Simulation summary

At the G0W0 with spin-orbit coupling level, monoclinic LaGeSe3 in P2_1/c, #14 shows a computed band gap of 2.70 eV.

According to HSE06, monoclinic Ra3Sn2S7 in P2_1/c, #14 has a computed band gap of 3.18 eV.

At the r²SCAN level, orthorhombic Ba4ZnO in Cmcm, #63 shows a computed band gap of 0.00 eV.

At the evGW0 level, monoclinic Na2CdSiO4 in Pc, #7 shows a computed band gap of 5.71 eV.

At the r²SCAN level, Mg2ZnP2 in P3m1 shows a computed band gap of 1.35 eV.

At the an optimally tuned hybrid with spin-orbit coupling level, tetragonal ordered AlSb0.5P0.5 in I-42d, #122 shows a computed band gap of 1.92 eV.

According to DD-r2SCANH with spin-orbit coupling, monoclinic Cd2Ge2As3P in C2, #5 has a computed band gap of 0.75 eV.

According to r²SCAN, monoclinic CuGa2AsSe2 in Cm, #8 has a computed band gap of 0.45 eV.

According to r2SCAN+rVV10, rhombohedral LiScZn17 in R3m, #160 has a computed band gap of 0.00 eV.

According to HSE06, Ba24Zr5RuO36 in P-3 has a computed band gap of 2.19 eV.

According to r2SCANh, monoclinic Ca8Ta11VO38 in P2, #3 (treated as non-magnetic) has a computed band gap of 3.42 eV.

At the DD-r2SCANH with spin-orbit coupling level, Zn2TeSe in P3m1 shows a computed band gap of 1.52 eV. In experiments on ZnSe0.5Te0.5 (alloy, F-43m), the band gap is 2.12 eV.